Calculated properties

Formula, Space group, Theory, Result
monoclinic La6ScZn2, #12, r²SCAN, first-neighbor distance r(Sc–Zn) 2.89 Å; first-neighbor distance r(La–Zn) 3.17 Å; shortest La–La bond length 3.33 Å
monoclinic Ca2CrO4(IO3)2·H2O, #14, r²SCAN, first-neighbor distance r(H–O) 0.97 Å; first-neighbor distance r(Cr–O) 1.62 Å; first-neighbor distance r(I–O) 1.80 Å; first-neighbor distance r(Ca–O) 2.31 Å